Compound  Symmetry  System  Method  Remark  Result
ScRbO2  I-42d  at p = 3 GPa  DD-RSH-CAM  -  theoretical direct gap E_g,dir 7.144 eV
Al3Ni2Co  P-3m1  -  vdW-DF3-opt1  -  theoretical band gap 0.0 eV
MnFeLaSi2  F222  -  r2SCAN meta-GGA  doubtful  cell volume per atom 18 Å³ per atom
InV4C2As  P-6m2  -  r2SCAN+D3(BJ)-ATM  -  ΔH_f -0.6 eV atom⁻¹
SnHfSe4  Cmmm  -  TM  -  ΔH_f -0.7 eV atom⁻¹
CdScLaHg  F-43m  -  r2SCAN meta-GGA  -  density of states N(E) averaged over approximately E_F ± 0.2 eV 1.192 states/eV per atom; average electron speed at the Fermi level 2.563 10⁵ m/s
VTe2  P-6m2  +1% biaxial strain in the (0001) plane  rVV10  without LO-TO splitting  maximum zone-center phonon frequency (no LO-TO splitting) 268 cm-1
NaIn2SbTe2  I-4m2  -  GGA-PBEsol  doubtful: the gap is so narrow that the bands may be inverted  m_h* (harmonic average over directions) 0.154 m_e
ScRbGeCl6  P312  -  GW (G₀W₀@PBE)  -  theoretical band gap 5.8 eV
Ga2B4N3P3  C222  -  r2SCAN meta-GGA  -  v_L (polycrystal) 9.306 km s⁻¹; polycrystalline transverse sound velocity 5.569 km s⁻¹; elastic Debye temperature θ_D 838.4 K
Pd7Cu  Fm-3m  -  PET-OMat-S (machine-learned potential)  -  cell volume per atom 15 Å³ per atom
AlHg2CuSe4  I-42m  -  r2SCAN meta-GGA  -  a-axis length 5.828 angstrom; unit-cell parameter c 11.92 angstrom; volumetric mass density 6.623 g/cm^3; average nearest-neighbour interatomic distance 2.483 angstrom